Computed values

| Compound | Symmetry | Theory | Remark | Result |
|---|---|---|---|---|
| BiCdInBr6 | P-31c, no. 163 | r2SCAN+rVV10 | - | first-neighbor distance r(Cd–Br) 2.78 Å; first-neighbor distance r(Bi–Br) 2.87 Å; first-neighbor distance r(In–Br) 3.22 Å |
| Ra2CoNbO6 | I4/mmm, no. 139 | r2SCAN+U | - | E_form -2.7 eV/atom |
| BaTl2Sb | P4mm, no. 99 | r2SCAN+rVV10 | - | visible light transmittance of a 10 nm film 23 %; bandwidth of hyperbolic dispersion 0.34 eV; average interband dielectric loss factor ε″ over the 800–2500 nm band 7.3 |
| MnNiZnGa | F-43m, no. 216 | r2SCAN | - | volume dependence of the magnetic moment, ∂ln m/∂ln V 0.56; bulk modulus B 132 GPa |
| Y2Bi2O7 | P21, no. 4 | r2SCAN | - | E_form -2.3 eV/atom |
| Bi2CdO4 | I41/amd | r2SCAN | - | G 19.8 GPa; modulus of elasticity 49.6 GPa; Poisson's ratio 0.25; density 7.96 g cm⁻³; bulk modulus B 32.5 GPa; AU 0.45 |
| Zn2Ta2O7 | C2/c | r2SCAN | - | abs(CQ) for Ta 1224 MHz; max. NQR freq. (Ta) 260 MHz |
| Y2RhCu | P21/m, no. 11 | r2SCAN | metallic, and in good metals electrons carry most of the heat | Pugh's ductility index (B/G) 3.57; longitudinal wave velocity 4.11 km/s; transverse elastic wave velocity vt 1.86 km/s; average elastic wave velocity vm 2.09 km/s; Debye temperature 225 K; minimum phonon thermal conductivity 0.57 W/m·K |